First-principles data

## amorphous In-Zn-O with In:Zn = 1:1, O atom (bonded to 3 In and 1 Zn; 3.55 Å from the defect) at an O vacancy (charge +2; the missing O was bonded to 3 In and 1 Zn; nearest metals Zn at 1.8 Å, In at 2.5 Å, In at 2.7 Å, In at 2.7 Å and Zn at 3.0 Å)
r2SCAN meta-GGA results
remark: not checked against measurements; a learned potential made the glass; includes a lasting rearrangement of the glass; without the cell's charged background, about 0.2 eV higher per unit of positive charge; with the core hole its sign may differ
initial-state O 1s core-level shift (CLS) from the mean O binding energy in the defect-free film: 0.45 eV
initial-state chemical shift of the O 1s XPS binding energy from the same atom's defect-free value: 0.12 eV

## rutile GeO2 [P42/mnm], Hg on Ge's site, net spin 1 μB at charge -1 and 0 μB at charge -2
HSE06 hybrid DFT results
remark: such energies were too low in their lab check
vertical transition energy for radiative electron capture, initial charge state -1: 0.39 eV
E$_{opt}$ (vertical), electron photoionization to the conduction band from charge -2: 2.26 eV
vertical emission energy for radiative hole capture at charge state -2: 1.51 eV
vertical absorption energy for exciting a valence band electron to the defect at charge -1: 3.39 eV

## clean InN (10$\bar{1}$0), reaction GaCl3(g) → GaCl2* + Cl* (dissociative adsorption; GaCl2 goes to the In atom and Cl to the N atom) at two top atoms that face each other across a trough (bare In and bare N), surface supercell of 1.61 nm²
RPBE//r2SCAN+rVV10 results
remark: r2SCAN+rVV10 missed its lab check on barriers; a carrier lies partly on the slab's underside
transition-state energy relative to the adsorbed state: 2.01 eV
E$_{TS}$ − E(separated reactants): -0.12 eV
activation energy for the back reaction: 0.09 eV

## polar orthorhombic (Pca21) HfO$_{2}$ with Mg on 3.12% of the cation sites and Ta on 6.25% of the cation sites, unstressed, one Hf$_{29}$Ta$_{2}$MgO$_{64}$ SQS, uniform polarization inversion, polar → tetragonal → reversed polar
r2SCAN meta-GGA results
remark: not checked against measurements
transition-state energy for polarization switching, relative to the initial polar state: 79.0 meV per formula unit
E$_{reversed}$ − E$_{initial}$ (dopants fixed in place): -1.6 meV per formula unit
ferroelectric polarization P$_{s}$ along c, half of the total reversal 2P_s: 51.8 μC/cm2

## CH$_{3}$CH$_{2}$OH* → CH$_{2}$CH$_{2}$OH* + H* on Rh(111) precovered with 3.0 PF$_{3}$/nm², A = 1.01 nm²
harmonic transition-state theory on RPBE//rev-vdW-DF2 results
remark: the reactant is unbound in this method, so this means little
200 °C forward rate constant, log10(k/s⁻¹): 4.0
300 °C forward rate constant, log10(k/s⁻¹): 5.5
400 °C forward rate constant, log10(k/s⁻¹): 6.5

## Mo(110) slab with a p(2×1) array of O adatoms in threefold-coordinated hollows (½ monolayer), C atom (in C12H10Co2O6; bonded to H, C and 2 Co) of reacted dicobalt hexacarbonyl tert-butylacetylene (rearranged), surface coverage 0.55 nm⁻²
r2SCAN ΔSCF on r2SCAN+rVV10 geometries results
remark: not checked against measurements; other products may be lower
core-level C 1s binding-energy shift (relative to C bonded to H, C and 2 Co in gaseous CCTBA, after adding the adsorbate-free surface's work function): -1.10 eV
initial-state part of the C 1s shift (relative to C bonded to H, C and 2 Co in gaseous CCTBA, after adding the adsorbate-free surface's work function): 0.98 eV
final-state (screening) part of the C 1s shift (relative to C bonded to H, C and 2 Co in gaseous CCTBA, after adding the adsorbate-free surface's work function): -2.08 eV

## m-hafnium dioxide, ($\mathrm{C_{O}}$–$\mathrm{Sn_{Hf}}$) defect complex, on O bonded to 3 Hf at 2.08 Å on average, magnetization 2 μB per cell at charge 0 and 1 μB per cell at charge -1, not the lowest-energy form at charge -1
HSE06 hybrid DFT results
remark: one charge is never the lowest (negative U); the spin is unsure
total mass-weighted distortion ΔQ (0/-1): 2.51 amu^½ Å
maximum displacement of any atom between the q = 0 and q = -1 geometries: 0.14 Å

## 4H-silicon carbide [P6$_{3}$mc], $\mathrm{Cr_{i}}$, in the most stable geometry along its diffusion pathway
DFT (PBEsol) results
remark: not checked against measurements
Ω$_{rel}$ for q = +1 with E$_{F}$ at the valence-band maximum: 7.3 Å3
relaxation volume (charge state +1, electron reservoir at the CBM): 7.5 Å3

## gas-phase protolysis Ir(acac)(CO)2 + (CH3)2NNH2 → Ir(CH3N(CH3)NH)(CO)2 + Hacac, Hacac: acetylacetone (enol), acac: acetylacetonate
ωB97M-V//ωB97X-D3(BJ) results
quantum tunnelling correction factor at 100 °C from the Eckart model for the highest transition state: 1
quantum tunnelling correction factor at 200 °C from the Eckart model for the highest transition state: 1
quantum tunnelling correction factor at 300 °C from the Eckart model for the highest transition state: 1
quantum tunnelling correction factor at 400 °C from the Eckart model for the highest transition state: 1

## AsH$_{3}$/Si(111):Cl, with each top-layer Si bonded to a single Cl, 0.87 intact molecules per nm²
HSE06-D3//r2SCAN+rVV10 results
remark: not checked against measurements
adsorption energy E$_{ads}$ (negative = exothermic): -0.20 eV

## an extra F atom in amorphous Ta2N, mean over cells, no tunneling
r2SCAN + harmonic transition-state theory results
remark: not checked against measurements; a cell of the glass isn't fully settled; the settled glass's own saddles weren't calculated, which makes the barrier unsure; a most stable site has a host atom moved to another place, and a lower one may have been missed; a site's energy may be too low, if the glass itself settled; for H in metallic glasses such barriers are mostly above the measured ones; a learned potential made the glass; may be off by several orders of magnitude
log10 of the diffusion coefficient in m²/s at 25 °C: -55.2
log10 of the diffusion coefficient in m²/s at 100 °C: -45.5
log10 of the diffusion coefficient in m²/s at 400 °C: -28.3

## surface reaction SiHN(CH$_{2}$CH(CH$_{3}$)(O))(CH$_{3}$)$_{2}$(ads) → dmap(ads) + SiH(ads) on Ni(111), dmap: 1-dimethylamino-2-propoxide
rev-vdW-DF2 results
remark: not checked against measurements
energy of reaction with all species adsorbed separately: -0.40 eV

## hexagonal boron nitride, $\mathrm{C_{N}}$, total magnetization (μB): 0 for q = +1, 1 for q = 0
HSE06 hybrid DFT results
ε(1+/0) − E$_{v}$: 0.07 eV
E$_{c}$ − ε(1+/0): 5.47 eV

## bare GaN(10-10), Zr atom (bonded to 4 Cl, and to 2 N of the surface) of intact adsorbed ZrCl4, coverage 1.01 per nm²
r2SCAN ΔSCF on r2SCAN+rVV10 geometries results
remark: not checked against measurements; less sure, as electrons probably drifted into a level that the hole pulls down; less sure for a transition metal in a compound
Zr 3d5/2 XPS peak shift in binding energy, referenced to Zr with 4 bonded Cl neighbours in ZrCl$_{4}$ vapour: -2.18 eV
Zr 3d5/2 final-state shift (screening part only) vs. Zr bonded to 4 Cl in ZrCl$_{4}$(g): -2.02 eV

## Si dangling bond with three O back-bonds plus an added S atom near the interface between SiO$_{2}$ and Si(110), 4.3 Å from interface 2 on the amorphous SiO$_{2}$ side
r2SCAN meta-GGA results
remark: one site in one model; the site was built around H, so may be tight; a lower structure may be missing; not checked against measurements
passivation reaction energy (negative if exothermic) exchanging atoms with orthorhombic S8 (Fermi level at mid-gap of Si): -0.62 eV
ΔE$_{pass}$ for H$_{2}$S → H$_{2}$ passivation (exothermic < 0), E$_{F}$ at midgap of Si: -0.34 eV

## a Si dangling bond (backed by three Si) near the interface of HfO2 on Si(001), 0.7 Å into the Si from interface 2, the lower (001) face of Si against HfO2, total charge 0, reaction: Si-H + HF → Si-F + H2
r2SCAN + harmonic transition-state theory results
remark: one path at one site in one model; only H's modes are counted, with one too many at the saddle; no tunnelling; not checked against measurements
k$_{f}$,H/k$_{f}$,D at 125 °C: 2.1
k$_{f}$,H/k$_{f}$,D at 400 °C: 1.5
k$_{H}$/k$_{D}$ for the reverse reaction at 125 °C: 1.4
k$_{H}$/k$_{D}$ for the reverse reaction at 400 °C: 1.4

## amorphous Al$_{2}$O$_{3}$ on the ($\bar{2}$01) surface of β-Ga$_{2}$O$_{3}$, O vacancy (charge +1; spin moment 1 μB; 4.4 Å into the amorphous Al2O3 from the interface; nearest its centre are Al at 1.9 Å, Al at 2.0 Å and Al at 2.1 Å) in a stack
PBEsol on HSE06 geometries results
remark: atoms' shifts narrowly missed their lab check; one small model of the interface; the glass has partly ordered
initial-state contribution to the defect-induced Al 2p binding-energy shift ΔE$_{B}$, averaged over 2 atoms at a distance of 3.6 Å from the defect center: 0.29 eV
initial-state shift in the 1s binding energy of one oxygen atom caused by the defect centered 3.7 Å away: 0.53 eV

## rutile SnO2 [P42/mnm], N migration by the interstitial mechanism, path: the lowest for long-range travel along one line, charge +3
DFT (PBEsol) results
remark: not checked against measurements
diffusion barrier: 0.59 eV
pressure derivative of the migration barrier, dE_m/dP: -2.9 Å3
dE_m/dε for in-plane biaxial strain, (001) plane (ε > 0 in tension): 38 meV/%
lowest (signed) strain coefficient of the migration energy among orientations, under uniaxial tension along [100]: -17 meV/%
highest change in migration barrier per unit tensile strain over all orientations, uniaxial stress along [100]: 32 meV/%

## aqueous conversion of [Zr(C6H5O7)(OH)2(H2O)2]⁻ (capped octahedral, singlet, ligand bound by 1 alcohol O and 2 carboxyl O, protonated at carboxyl O) to [Zr(C6H5O7)(OH)2(H2O)]⁻ (octahedral, singlet, ligand bound by 1 alcohol O and 2 carboxyl O, protonated at carboxyl O), balanced by liquid water; ligand, in any protonation state: citrate
r2SCAN-D4/SMD//B3LYP-D4 with no outer waters results
remark: not checked against measurements
ΔG° at 25 °C: -6.9 kJ/mol

## Ir(acac)(CO)$_{2}$ + HBr → IrH(acac)Br(CO)$_{2}$ (gas-phase oxidative addition), acac: acetylacetonate
ωB97X-D3(BJ) results
remark: the path may end in a higher isomer of the product
reaction entropy ΔS$_{r}$ (298 K, 1 bar): -150.6 J/(mol K)
vibrational zero-point term in Δ$_{r}$H: 10.8 kJ/mol

## amorphous Ga-Zn-O with Ga:Zn = 1:1, Zn atom (with a share of the trapped electrons; neighbours O at 1.95, 2.07 and 2.10 Å; nearest metal Ga at 2.43 Å; 1.54 Å from the defect) at an O vacancy (charge 0; the missing O was bonded to 1 Ga and 2 Zn; nearest metals Ga at 1.4 Å, Zn at 1.5 Å, Zn at 1.8 Å, Ga at 3.3 Å and Ga at 3.4 Å)
LAK ΔSCF on r2SCAN geometries results
remark: not checked against measurements; a learned potential made the glass
Zn 2p core-level shift (CLS) from the mean Zn binding energy in the pristine film: 0.44 eV

## gallium(III) arsenide, $\mathrm{Sb_{Ga}}$, most stable geometry for each charge state
HSE06 hybrid DFT results
ε(1+/0) − E$_{v}$: 1.09 eV
pressure derivative of the (+1/0) level position above the valence-band maximum: 19 meV/GPa
d[E$_{C}$ − ε(+1/0)]/dP: 98 meV/GPa

## the gas-phase abstraction ScCp2Cl + SiH3 → ScCp2 + SiH3Cl
transition-state theory with Eckart tunneling on PW6B95-D3(BJ)//ωB97X-D3(BJ) results
remark: not checked against measurements; overstated, as the saddle lies below the reactants
base-10 logarithm of the limiting high-pressure rate constant k$_{∞}$ in cm³ molecule⁻¹ s⁻¹ at 100 °C: -13.6
base-10 logarithm of the limiting high-pressure rate constant k$_{∞}$ in cm³ molecule⁻¹ s⁻¹ at 200 °C: -12.7
base-10 logarithm of the limiting high-pressure rate constant k$_{∞}$ in cm³ molecule⁻¹ s⁻¹ at 300 °C: -12.3
base-10 logarithm of the limiting high-pressure rate constant k$_{∞}$ in cm³ molecule⁻¹ s⁻¹ at 400 °C: -12.4

## zinc-blende InP [F-43m], P on In's site next to Se on P's site, charge +1, C3v symmetry, local vibrational mode: the 3rd highest of 5, mostly of atoms other than the defect's P, 2-fold degenerate, in a phonon gap
r2SCAN meta-GGA results
max. E$_{kin}$(atom)/E$_{kin}$(mode) among the 3 P atoms at 2.27 Å from the defect P: 0.20
mode kinetic energy fraction on the 2nd largest contributor of the 3 P neighbors 2.27 Å from the defect's P: 0.18
fraction of the mode's kinetic energy on one P atom 2.27 Å from the defect P (3rd largest among 3 such atoms): 0.18
squared amplitude of the normalised mass-weighted eigenvector on a nearby P atom (highest value among 4 such atoms): 0.06
normalized kinetic energy distribution (KED) weight of the P atom contributing 2nd most to the mode out of 4 nearby: 0.04
fraction of the mode's kinetic energy on a nearby P atom (3rd largest contribution among 4 such atoms): 0.04

## gas-phase dissociative ionization e⁻ + Zr(NHMe)(NMe2)3 → Zr(NMe2)3⁺ + NHMe + 2 e⁻
PBE0-D3(BJ)//ωB97X-D3(BJ) results
remark: not checked against measurements
minimum energy thermochemically required for the reaction at 0 K: 8.98 eV

## amorphous In-Ga-Zn oxide (In:Ga:Zn = 3:1:1), O atom (neighbours In at 2.15 Å (which has 5 O), In at 2.17 Å (5 O), In at 2.27 Å (6 O), In at 2.38 Å (6 O); 2.65 Å from the defect) at an O vacancy (charge +2; the missing O was bonded to 4 In; nearest metals In at 2.2 Å, In at 2.4 Å, In at 2.5 Å, In at 2.8 Å and Zn at 3.3 Å), 1 eV broadening, energy scale calibrated to ZnO's measured peak
r2SCAN with a full core hole results
remark: not checked against measurements; a learned potential made the glass; includes a lasting rearrangement of the glass
O K-edge absorption cross section at the 1st of 3 peaks: 1.15 Mb
O K-edge XAS peak cross-section (peak 2 of 3): 0.65 Mb
absolute height of the 3rd of 3 oxygen K-edge absorption peaks: 0.66 Mb

## α-cristobalite SiO$_{2}$(101) at a coverage of 4.9 F/nm², recoil ejection of SiF from the surface, kick 25° from the outward normal at a random open azimuth to the group SiF as a whole, which has 3 Si-O bonds to the surface and whose Si lies 1.45 Å below the highest atom, 1.63 nm² cell at 0 K
PBEsol on r2SCAN geometries results
remark: not checked against measurements
single-point removal energy of neutral SiF with no geometry optimization: 16.26 eV

## aluminum nitride, ($\mathrm{S_{N}}$–$\mathrm{Zr_{Al}}$) defect complex, charge 0, spin 1, about C3v symmetry, nucleus: Al with 4 N at 1.83 to 1.91 Å, 3.2 Å from the atom with the most spin, mean of 6 alike
HSE06 hybrid DFT results
remark: the isotropic part lacks core polarization
²⁷Al principal hyperfine constant A$_{ii}$ (smallest in magnitude): 2.24 MHz
²⁷Al principal hyperfine constant A$_{ii}$ (middle in magnitude): 3.45 MHz
largest-magnitude principal value of the ²⁷Al hyperfine tensor: 4.27 MHz

## wurtzite beryllia, ($\mathrm{Li_{Be}}$–$\mathrm{H_{i}}$) defect complex, most stable geometry for each charge state
HSEsol results
remark: not checked against measurements
ε(1+/0) − E$_{v}$: 0.09 eV
pressure derivative of the (+1/0) level position above the valence-band maximum: 0 meV/GPa
d[E$_{C}$ − ε(+1/0)]/dP: 50 meV/GPa

## solid Pt(C8H8NO)2 (C8H8NO has SMILES CC([O-])=Cc1ccccn1), molecular crystal, sp. gr. P21/c, Z(primitive) = 2, assumed isotypic with the Pd analogue
r2SCAN-D4//rev-vdW-DF2 results
remark: the same calculation in rev-vdW-DF2 missed its lab check on differences between like compounds; melting and decomposition are ignored; this method overstates metal-organics' vapor pressures, on average over tenfold
log₁₀(P$_{sat}$/Pa) at 25 °C: -7.0
log₁₀(P$_{sat}$/Pa) at 175 °C: 1.3
log₁₀(P$_{sat}$/Pa) at 225 °C: 2.9
log₁₀(P$_{sat}$/Pa) at 275 °C: 4.2
temperature for a sublimation pressure of 1 Torr: 474 K

## isolated In adatom on clean Ta-terminated θ-TaN(0001)
RPBE results
remark: the same calculation in r2SCAN+rVV10 missed its lab check on metal adatoms
E$_{b}$ of the adatom relative to the free atom (negative = bound): -2.649 eV

## amorphous In-Zn oxide (In:Zn = 1:2), In atom (bonded to 5 O; 3.71 Å from the defect) at an O vacancy holding two H (charge 0; as two H on metals; the missing O was bonded to 2 In and 1 Zn; nearest metals Zn at 1.8 Å, In at 1.9 Å, In at 2.4 Å, In at 3.1 Å and Zn at 3.6 Å)
r2SCAN meta-GGA results
remark: not checked against measurements; a learned potential made the glass; with the core hole its sign may differ
initial-state In 1s core-level shift (CLS) from the mean In binding energy in the defect-free film: 0.30 eV
initial-state chemical shift of the In 1s XPS binding energy from the same atom's defect-free value: 0.09 eV